Simulation summary

[r²SCAN+D3(BJ)] MgV2I6 (space group C2/m): V/N = 33.0 Å^3/atom